[HSE06 at r2SCAN's lattice] β-Ga2O3 (C2/m), Hf on Ga's site next to N on O's site, charge 0, at a 4-fold site of O and a 6-fold site of Ga, C1 symmetry: defect bond length d_N-Ga (shortest) = 1.852 angstrom
[CCSD(T)//ωB97X-D3(BJ)] dissociative ionization of gaseous RuCl(CO)3 into Ru(CO)3 + Cl⁺ + 2 e⁻ by electron impact (remark: not checked against measurements): thermochemical threshold Eth(0 K) = 16.33 eV
[r2SCAN+rVV10] Ir_2 on the α-cristobalite SiO2(101) surface, surface Cl concentration 4.9 nm⁻² (remark: this method missed its lab check; reactions weren't searched for, so a lower one may exist): relative energy of the surface-bond-cleaving geometry versus the lowest-lying intact geometry = -2.67 eV
[optB88-vdW//rev-vdW-DF2] reaction MoO2(acac)2* + O* → MoO2(CH3C(O)CC(CH3)O)(acac)* + OH* on Mo(110), acac: acetylacetonate (remark: this method puts whole depositions too far uphill; close to its periodic image, so may depend on the cell's size): reaction energy E_rxn, non-interacting separate adsorbates = 0.14 eV
[r2SCAN+SOC + Boltzmann transport with a constant mean free path] zirconium antimonide Zr2Sb (I4/mmm, tetragonal), r2SCAN-relaxed structure (remark: the same calculation in r2SCAN missed its lab check; so anisotropic that a polycrystal's value can lie far from the mean): ordinary low-field Hall coefficient RH for B ∥ a at 295 K (negative for electrons) = 4.68 ×10⁻¹⁰ m³/C, ordinary weak-field Hall coefficient at 295 K with the field along the c axis (negative for electron-like carriers) = 0.421 ×10⁻¹⁰ m³/C, ordinary Hall coefficient R0 in the weak-field limit at 295 K, averaged over directions (negative for electron-like carriers) = 3.26 ×10⁻¹⁰ m³/C
[rev-vdW-DF2] Ti(CH3CH(CH3)O)2 adsorbed on Si-terminated C54-TiSi2(111): net QTAIM charge on the adsorbate = 0.28 e, ΔΦ upon adsorption (1 adsorbate per 1.36 nm²) = -0.89 eV, ω_max of the adsorbate (harmonic) = 3019 cm^-1
[transition-state theory with Eckart tunneling on PBE0-D3(BJ)//ωB97X-D3(BJ)] gas-phase addition MoO2(acac)2 + H2O → MoO(acac)2(OH)2, acac: acetylacetonate (remark: not checked against measurements; may be far slower at low pressure): log10(k∞/cm³ molecule⁻¹ s⁻¹) at 100 °C = -29.4, log10(k∞/cm³ molecule⁻¹ s⁻¹) at 200 °C = -26.3, log10(k∞/cm³ molecule⁻¹ s⁻¹) at 300 °C = -24.1, log10(k∞/cm³ molecule⁻¹ s⁻¹) at 400 °C = -22.6
[HSE06 ΔSCF on r2SCAN geometries] monoclinic hafnium(IV) oxide, interstitial Rh (Rh_i), charge +1, atom: Hf with 7 O at 2.08 to 2.24 Å and 1 Rh at 2.51 Å, 2.5 Å from the defect (remark: such values missed their lab check, which had only other elements; the frozen core may make Hf's shifts 10 to 20% too large): ΔBE(Hf 4f) vs. defect-free bulk = 0.00 eV